Computed values

Formula	System	Functional	Remark	Result
reaction Mo(PhEt)2* → Mo(PhEt)* + PhEt* on Mo(110) precovered with 9.1 O per nm²	1.75 nm² cell, PhEt: ethylbenzene	harmonic transition-state theory on RPBE//rev-vdW-DF2	the path may rise further; any barrier to entering the layer is left out; only an estimate, as no saddle converged; may be too fast, as any rise to the separated fragments isn't counted	base-10 logarithm of the reaction probability per incident gas molecule at 300 °C, if not blocked by the layer -20.8
reaction Mo(N(CH3)2)4* → Mo(N(CH3)2)3* + N(CH3)2* on Si-terminated tetragonal MoSi2(112) precovered with 3.6 N(CH3)2 per nm²	1.65 nm² cell	harmonic transition-state theory on RPBE//rev-vdW-DF2	may be too fast, as any rise to the separated fragments isn't counted	base-10 logarithm of the reaction probability per incident gas molecule at 300 °C, if not blocked by the layer -37.8
reaction SiH(CH3)3* → SiH(CH3)2* + CH3* on Ir(111) precovered with 2.5 Me-amd per nm²	1.61 nm² cell, Me-amd: N,N'-dimethylacetamidinate	harmonic transition-state theory on RPBE//rev-vdW-DF2	may be too fast, as any rise to the separated fragments isn't counted	base-10 logarithm of the reaction probability per incident gas molecule at 300 °C, if not blocked by the layer -35.1
reaction Rh(acac)(cod)* → Rh(acac)* + cod* on Rh(111) precovered with 5.1 O per nm²	1.57 nm² cell, acac: acetylacetonate, cod: 1,5-cyclooctadiene	harmonic transition-state theory on rev-vdW-DF2	this method missed its lab check on clean surfaces' barriers; the barrier may be far too high, as the path may not begin at the reactant's lowest pose; any barrier to entering the layer is left out; only an estimate, as no saddle converged; may be too fast, as any rise to the separated fragments isn't counted	base-10 logarithm of the reaction probability per incident gas molecule at 300 °C, if not blocked by the layer -7.1
surface reaction HCOOH_ads → COOH_ads + H_ads on Ru(10-15) with 8.9 × 10¹⁴ cm⁻² of preadsorbed O	1.35 nm² cell	harmonic transition-state theory on optB88-vdW//rev-vdW-DF2	the same calculation in rev-vdW-DF2 missed its lab check on clean surfaces' barriers; the layer rearranges into a higher form than its reference, and a lower one may exist; the search may have missed a lower arrangement of the layer; any barrier to entering the layer is left out	base-10 logarithm of the reaction probability per incident gas molecule at 300 °C, if not blocked by the layer -4.1
dissociation of adsorbed Si2H6 into SiH3SiH2* and H* on Si-terminated NbSi2(10-12) bearing 7.8 CH3 per nm²	1.53 nm² cell	harmonic transition-state theory on rev-vdW-DF2	this method missed its lab check on clean surfaces' barriers; the surface itself rearranges; the layer rearranges into a higher form than its reference, and a lower one may exist; may include a further rebuilding of the surface; any barrier to entering the layer is left out; only an estimate, as no saddle converged	base-10 logarithm of the reaction probability per incident gas molecule at 300 °C, if not blocked by the layer -3.7
HCl(a) → Cl(a) + H(a) step on a tetragonal WSi2(112) slab with Si termination and a pre-existing F adlayer of 12.1 atoms per nm²	1.24 nm² cell	harmonic transition-state theory on rev-vdW-DF2	this method missed its lab check on clean surfaces' barriers; the layer has a lower arrangement that the search missed; the surface itself rearranges; the layer rearranges into a higher form than its reference, and a lower one may exist; the search may have missed a lower arrangement of the layer; may include a further rebuilding of the surface; the saddle is mainly another motion than the bond's breaking	base-10 logarithm of the reaction probability per incident gas molecule at 300 °C, if not blocked by the layer -7.7
CH4* → CH3* + H* elementary reaction on Al-terminated Al3Ti ((110) facet) with a CH3 precoverage of 8.6 per nm²	1.4 nm² cell	harmonic transition-state theory on RPBE//rev-vdW-DF2	the layer has a lower arrangement that the search missed; the surface itself rearranges; counts from the reactant's rearranged layer; the top may be too high, as its layer is in a higher form than the reactant's; the layer is metastable	base-10 logarithm of the reaction probability per incident gas molecule at 300 °C, if not blocked by the layer -33.6
the reaction AlI3* → AlI2* + I* on Al/Ni-terminated NiAl(110) precovered with 8.5 CO per nm²	0.94 nm² cell	harmonic transition-state theory on optB88-vdW//rev-vdW-DF2	the same calculation in rev-vdW-DF2 missed its lab check on clean surfaces' barriers; any barrier to entering the layer is left out; may be too fast, as any rise to the separated fragments isn't counted	base-10 logarithm of the reaction probability per incident gas molecule at 300 °C, if not blocked by the layer -5.6
splitting of surface-bound SiCl4 into surface-bound SiCl3 and Cl on the Ni/Si-terminated (111) face of NiSi already carrying 2.6 PF3 adsorbates per square nanometer	1.16 nm² cell	harmonic transition-state theory on RPBE//rev-vdW-DF2	may be too fast, as any rise to the separated fragments isn't counted	base-10 logarithm of the reaction probability per incident gas molecule at 300 °C, if not blocked by the layer -20.3
reaction Cu(P(CH3)3)(acac)* → Cu(CH3C(O)CHC(CH2)O)(P(CH3)3)* + H* on Al-terminated θ-CuAl2(001) precovered with 1.6 acac per nm²	1.83 nm² cell, acac: acetylacetonate	harmonic transition-state theory on rev-vdW-DF2	this method missed its lab check on clean surfaces' barriers; the surface itself rearranges; any barrier to entering the layer is left out; may be too fast, as any rise to the separated fragments isn't counted	base-10 logarithm of the reaction probability per incident gas molecule at 300 °C, if not blocked by the layer 0.0
reaction Al(CH3)2Cl* → Al(CH3)Cl* + CH3* on Al-terminated RuAl(100) precovered with 2.5 acac per nm²	1.61 nm² cell, acac: acetylacetonate	harmonic transition-state theory on optB88-vdW//rev-vdW-DF2	the same calculation in rev-vdW-DF2 missed its lab check on clean surfaces' barriers; the saddle has no imaginary mode on a rigid slab; any barrier to entering the layer is left out; may be too fast, as any rise to the separated fragments isn't counted	base-10 logarithm of the reaction probability per incident gas molecule at 300 °C, if not blocked by the layer -0.1
the reaction SiH3N(CH3)2* → N(CH3)2* + SiH3* on Si-terminated TaSi2(10-12) precovered with 17.7 Ta per nm²	1.53 nm² cell	harmonic transition-state theory on rev-vdW-DF2	this method missed its lab check on clean surfaces' barriers; the layer has a lower arrangement that the search missed; may be too fast, as any rise to the separated fragments isn't counted; further bonds break past the saddle	log10 of the reaction probability per gas-surface collision at 300 °C 0.0
the reaction SiH3Cl* → SiH2Cl* + H* on Si-terminated C54-TiSi2(111) precovered with 15.4 F per nm²	1.36 nm² cell	harmonic transition-state theory on rev-vdW-DF2	this method missed its lab check on clean surfaces' barriers; the layer has a lower arrangement that the search missed; the barrier may be too high, as the path starts above the reactants' lowest state; the surface itself rearranges; counts from the reactant's rearranged layer; the top may be too high, as its layer is in a higher form than the reactant's; may include a further rebuilding of the surface	base-10 logarithm of the reaction probability per incident gas molecule at 300 °C, if not blocked by the layer -21.5
reaction NiCp(NO)* → Ni(cyclo[CCHCHCHCH])(NO)* + H* on Si-terminated NiSi2(111) precovered with 2.6 N(CH3)2 per nm²	1.15 nm² cell	harmonic transition-state theory on RPBE//rev-vdW-DF2	the barrier may be too low, as DFT didn't follow the whole path; may be too fast, as any rise to the separated fragments isn't counted	base-10 logarithm of the reaction probability per incident gas molecule at 300 °C, if not blocked by the layer -25.7